DFT results

According to DFT (r2SCAN), NpCm2O5 (R-3m, no. 166) has a cell volume per atom of 14.4 Å^3/atom. According to r2SCAN+U, PbCoF8 (Cmmm) has a magnetic moment of 0.00 Bohr magnetons per atom. At the r2SCAN+U level, Mg2FeTaO6 (R3, no. 146) shows a mass density of 5.98 g/cc and a decomposition energy ΔEd (compound minus competing phases) of 26 meV/atom. According to hybrid DFT (HSE06), Na2YbHfF8 (I-4, no. 82) has a calculated VBM–CBM gap of 2.55 eV.